{"formula": "α-quartz silicon(IV) oxide", "case": "B–Li complex (B_Si–Li_i), charge 0, C1 but nearly C2 symmetry, local vibrational mode: the 2nd highest of 4, mostly of atoms other than the defect's B, in a phonon gap", "xc": "RPBE at r2SCAN's lattice", "remark": "its lab check passed, but had no case like this", "harmonic vibrational frequency [cm^-1]": 927}
{"formula": "β-Si3N4(0001) with 6.0 NH2 and 6.0 NH per nm²", "case": "band of the C-C stretch of CH3 bonded to C (mixed with the wag of CH2 bonded to C and Si; one mode per cell) at the reacting site after the step N-H* + Si(nPr)Cl3 → N-Si(nPr)Cl2* + HCl, 1.5 nm² cell", "xc": "rev-vdW-DF2", "remark": "such values missed their lab check in r2SCAN+rVV10; the product may have lower forms", "harmonic frequency [cm^-1]": 1023}
{"formula": "Si (001) (2×1 phase, H-capped elsewhere)", "case": "band of the antisymmetric Si-H stretch of SiH2 bonded to two Si (one mode per cell) at the reacting site after the step Si2H6(g) → Si2H5* + H* (at the two atoms of one dimer (bare Si and bare Si)), 2.4 nm² cell", "xc": "r2SCAN+rVV10", "remark": "the product may have lower forms", "harmonic frequency [cm^-1]": 2186, "fundamental frequency in the Morse oscillator model [cm^-1]": 2108, "harmonic freq. (deuterated, H → D) [cm^-1]": 1578}
{"formula": "monoclinic hafnium dioxide", "sg": "P2_1/c, No. 14", "case": "Si–H complex (Si_Hf–H_i), charge +1, C1 symmetry, local vibrational mode: the 2nd highest of 6, a bend or wag of H across its bond to O", "xc": "HSE06 at r2SCAN's lattice", "harmonic vibrational frequency [cm^-1]": 1108}
{"formula": "4H-SiC", "sg": "P63mc", "case": "O on C's site next to interstitial H, 4H polytype, charge +1, C1 symmetry, local vibrational mode: the highest of 4, mainly a stretch of Si-H", "xc": "PBEsol at r2SCAN's lattice", "remark": "the structure may be metastable in r2SCAN; rough, as the stretch pulls hard on its neighbours", "harmonic vibrational frequency [cm^-1]": 2091}